Q: What does rVV10 give for trigonal WMoSTe3 [P3m1, no. 156] (-1% uniaxial strain along [1-100]) (remark: without LO-TO splitting)?
A: The highest Γ-point phonon frequency is 362 1/cm.

Task: estimate the GFN1-xTB (tight binding) result for orthorhombic tin lead silicide Sn2PbSi5 [Cmm2, no. 35] (+1% biaxial strain in the (001) plane).
Answer: energy relative to the unstrained structure 1.501 meV per atom and mean in-plane stress (negative in compression) 0.963 GPa

Q: What does HSE06 give for tetragonal lead zirconium titanium oxide Pb2ZrTiO6 [P4mm, no. 99] (+2.4% biaxial strain in the (001) plane)?
A: The calculated lowest direct band-gap energy E_dir is 3.184 eV.

Q: What does PET-MAD-S 1.6 (machine-learned potential) give for Al3InN4 [P-43m]?
A: The average volume per atom is 11.6 Å^3/atom.

Task: estimate the r2SCAN result for hexagonal manganese nickel antimonide MnNi2Sb [P63/mmc, no. 194] (remark: doubtful: it includes the strain energy of another functional's geometry).
Answer: E_f -0.20 eV/atom

Q: What does PBEsol give for rhombohedral Co-Mn compound CoMn [R-3m, no. 166] (remark: doubtful)?
A: The theoretical density is 9.404 g/cc, the average nearest-neighbor distance ⟨dNN⟩ is 2.413 Å, the a-axis length is 2.413 Å, the c-axis lattice parameter is 11.96 Å and the average distance from the Mn site to its 12 nearest neighbors is 2.423 Å.

Q: What does PBEsol give for tetragonal strontium titanium ruthenium oxide Sr2TiRuO6 [I4/m, no. 87] (remark: doubtful: it includes the strain energy of another functional's geometry)?
A: The E_f is -2.70 eV/atom.

Q: What does PBEsol give for rhombohedral Cd2SnSiO6 [R3, no. 146]?
A: The average volume per atom is 11.7 Å^3/atom.